Calculated properties

ordered In0.8Ga0.2P0.6As0.4 (space group R3m) was studied in GFN1-xTB (tight binding) (remark: without LO-TO splitting), where its maximum zone-center phonon frequency (no LO-TO splitting) equals 360 cm⁻¹. TlAlK2I6 (space group R3) was studied in PET-OMat-S (machine-learned potential) (remark: without LO-TO splitting), where its maximum zone-center phonon frequency (no LO-TO splitting) equals 207 cm⁻¹. Within PET-OMAD-S (machine-learned potential), Ca2MoO5 (space group C2) (remark: without LO-TO splitting) is found to have a maximum zone-center phonon frequency (no LO-TO splitting) of 789 cm⁻¹. CdPb2I6 (space group P-31m) was studied in HSE06+D3 (remark: without LO-TO splitting), where its maximum zone-center phonon frequency (no LO-TO splitting) equals 118 cm⁻¹. Within DFT (r2SCAN), WPtPbO6 (space group P312) (remark: without LO-TO splitting) is found to have a maximum zone-center phonon frequency (no LO-TO splitting) of 756 cm⁻¹. HgZn2Mg3S6 (space group P3m1) was studied in DFT (PBEsol) (remark: without LO-TO splitting), where its maximum zone-center phonon frequency (no LO-TO splitting) equals 404 cm⁻¹. MoNbS4 (space group Amm2) was studied in GFN1-xTB (tight binding) (remark: doubtful: it relaxed to a cell whose proportions differ from the given one's by over 8%; without LO-TO splitting), where its maximum zone-center phonon frequency (no LO-TO splitting) equals 375 cm⁻¹. Within GAM, AlCuPt2 (space group I4/mmm) (remark: without LO-TO splitting) is found to have a maximum zone-center phonon frequency (no LO-TO splitting) of 309 cm⁻¹. AlZn3Ni4 (space group I4/mmm) (7.5 GPa) was studied in DFT (PBEsol) (remark: without LO-TO splitting), where its maximum zone-center phonon frequency (no LO-TO splitting) equals 358 cm⁻¹. Within DFT (r2SCAN), TiZnAg2Te4 (space group I-4) (remark: without LO-TO splitting) is found to have a maximum zone-center phonon frequency (no LO-TO splitting) of 273 cm⁻¹. Within DFT (r2SCAN), In3AuAs2Te2 (space group P-4m2) (sheared by +2.25% between the [110] and [001] axes) (remark: without LO-TO splitting) is found to have a maximum zone-center phonon frequency (no LO-TO splitting) of 207 cm⁻¹. silver sesquioxide (space group Fdd2) (under uniaxial strain of +3% in the [001] direction) was studied in DFT (r2SCAN) (remark: without LO-TO splitting), where its maximum zone-center phonon frequency (no LO-TO splitting) equals 578 cm⁻¹. Pt5Ag3 (space group Cmmm) was studied in PET-OMat-S (machine-learned potential) (remark: without LO-TO splitting), where its maximum zone-center phonon frequency (no LO-TO splitting) equals 188 cm⁻¹. Within DFT (r2SCAN), Mg2Cd2STe3 (space group Cm) (at 0.5 GPa) (remark: without LO-TO splitting) is found to have a maximum zone-center phonon frequency (no LO-TO splitting) of 290 cm⁻¹. Within DFT (PBEsol), Al4Fe5Si (space group P4/mmm) (biaxially strained by +3% in the (110) plane, cell otherwise fixed) (remark: without LO-TO splitting) is found to have a maximum zone-center phonon frequency (no LO-TO splitting) of 342 cm⁻¹. chalcopyrite silver aluminum disulfide (space group I-42d) (1.5 GPa) was studied in DFT (PBEsol) (remark: without LO-TO splitting), where its maximum zone-center phonon frequency (no LO-TO splitting) equals 447 cm⁻¹. Within DFT (PBEsol), ZnPdScY (space group Amm2) (remark: without LO-TO splitting) is found to have a maximum zone-center phonon frequency (no LO-TO splitting) of 206 cm⁻¹. Al2Cd2Se5 (space group P-3m1) was studied in HSE06+D3 (remark: without LO-TO splitting), where its maximum zone-center phonon frequency (no LO-TO splitting) equals 472 cm⁻¹. Within DFT (PBEsol), Sc3IrGa2AlGe2 (space group Amm2) (remark: without LO-TO splitting) is found to have a maximum zone-center phonon frequency (no LO-TO splitting) of 344 cm⁻¹. Within SevenNet-l3i5 (machine-learned potential), ordered K0.5Na0.5LiSe (space group P4mm) (remark: without LO-TO splitting) is found to have a maximum zone-center phonon frequency (no LO-TO splitting) of 354 cm⁻¹. nitrogen monosulfide (space group P2_1/c) was studied in rev-vdW-DF2 (remark: without LO-TO splitting), where its maximum zone-center phonon frequency (no LO-TO splitting) equals 903 cm⁻¹. Mg3BN3 (space group P63/mmc) (+0.75% biaxial strain in the (0001) plane) was studied in PET-MAD-S 1.6 (machine-learned potential) (remark: without LO-TO splitting), where its maximum zone-center phonon frequency (no LO-TO splitting) equals 1786 cm⁻¹. GaHg2AgS4 (space group I-42m) (under biaxial strain of +2% in the (001) plane) was studied in HISS+SOC (remark: without LO-TO splitting), where its maximum zone-center phonon frequency (no LO-TO splitting) equals 351 cm⁻¹. Within DFT (PBEsol), ordered Zn0.5Hg0.5O (space group R-3m) (remark: without LO-TO splitting) is found to have a maximum zone-center phonon frequency (no LO-TO splitting) of 642 cm⁻¹. Within PET-MAD-S 1.6 (machine-learned potential), Sn2ZnC3N6 (space group C2/m) (16 GPa) (remark: without LO-TO splitting) is found to have a maximum zone-center phonon frequency (no LO-TO splitting) of 2107 cm⁻¹. Within DFT (PBEsol), InAl4SbAs4 (space group R3m) (+0.5% biaxial strain in the (11-20) plane) (remark: without LO-TO splitting) is found to have a maximum zone-center phonon frequency (no LO-TO splitting) of 368 cm⁻¹. PdSe2Br6 (space group P-1) (3 GPa) was studied in rVV10 (remark: without LO-TO splitting), where its maximum zone-center phonon frequency (no LO-TO splitting) equals 261 cm⁻¹. RbCaH2F (space group P4/mmm) (+1.6% uniaxial strain along [100]) was studied in DFT (PBEsol) (remark: without LO-TO splitting), where its maximum zone-center phonon frequency (no LO-TO splitting) equals 1141 cm⁻¹. Within MACE-MPA-0 (machine-learned potential), Cu3AuLi2 (space group P4/mmm) (at the lattice parameters of Pd2AuCu3) (remark: without LO-TO splitting) is found to have a maximum zone-center phonon frequency (no LO-TO splitting) of 363 cm⁻¹. SnGaAlI6 (space group R3) (under uniaxial strain of +0.5% in the [1-100] direction) was studied in rVV10 (remark: without LO-TO splitting), where its maximum zone-center phonon frequency (no LO-TO splitting) equals 348 cm⁻¹. Within MACE-MPA-0 (machine-learned potential), Bi3AuNi (space group P2_1/m) (sheared by +4.5% between the [010] and [001] axes) (remark: without LO-TO splitting) is found to have a maximum zone-center phonon frequency (no LO-TO splitting) of 175 cm⁻¹. Within DFT (r2SCAN), NaLi2BrI2 (space group I4/mmm) (remark: without LO-TO splitting) is found to have a maximum zone-center phonon frequency (no LO-TO splitting) of 180 cm⁻¹.